Computed values

PrNiGe in I4₁md by r²SCAN → volume 20.5 Å³/atom
Y4TeSe3 in P63/mmc by r2SCAN+rVV10 → formation energy -1.94 eV/atom